Crystal, Space group, Case, Theory, Remark, Surface energy γ [J/m²]
intermetallic Ba4Zn2In(10-11), R-3m, slab thickness = 9.8 Å, BEEF-vdW, doubtful: it includes the strain energy of another functional's geometry, 0.32
titanium copper oxide Ti3Cu2O, P4_132, "(001) surface plane, slab thickness = 6.6 Å", HSE, doubtful: it includes the strain energy of another functional's geometry, 2.05